## Zn2Ge3O8, (100) slab, approximately 10 Å thick, indexed in the ordered unit cell, with Cd on the outermost Zn sites
HSE06 results
calculated smallest direct gap: 3.443 eV

## V4MoPt5 (110) (P4/mmm, No. 123), slab thickness = 5.7 Å
HSE06 results
remark: doubtful: it includes the strain energy of another functional's geometry
surface energy: 2.95 J/m2

## Sc2TiZn6 (P6/mmm), (10-10) surface, 6.4 Å film
HSE06 results
remark: doubtful
spin polarisation near the Fermi level: -53.63 %

## Hf3N4 (R-3m), (11-20) surface, 8.5 Å film
HSE03 results
electron affinity: 2.18 eV

## Pd5Ni7 (100) (C2/m, No. 12), slab thickness = 5.8 Å
PBEsol results
net moment: 0.59 μB/atom

## Ca4Sn3GeN8 (R-3m), neutral Ca vacancy (site 1 of 2), 32-atom cell
r²SCAN results
mean outward shift of the defect site's first shell of neighbours: 0.135 Å
largest shift of a host atom: 0.137 Å

## ordered Sc0.5In0.5N (11-20) (P3m1, No. 156), slab thickness = 8.9 Å
HISS results
calculated smallest direct gap: 2.506 eV

## KYRuH6 (F-43m), neutral O interstitial, 36-atom cell
DD-RSH-CAM results
calculated widest gap near the Fermi level: 4.527 eV
calculated gap between filled and empty levels: 4.527 eV

## Ti2Al3, (100) slab, film thickness ~8 Å, {110}-oriented with respect to the parent cubic axes, Mg in place of the outermost Al
PBEsol results
work function: 3.46 eV

## NbRhAu (I4mm, No. 107)
WC results
density of states within about 0.2 eV of the Fermi level: 0.634 states/eV per atom
mean Fermi velocity: 3.497 10⁵ m/s

## TaNbO5 (P4/nmm)
HSE06 results
median energy of the optical transitions: 8.857 eV

## CoSeS (P3m1, No. 156), 2D slab, 1-layer slab
LDA (VWN) results
density of states within about 0.2 eV of the Fermi level: 0.601 states/eV per atom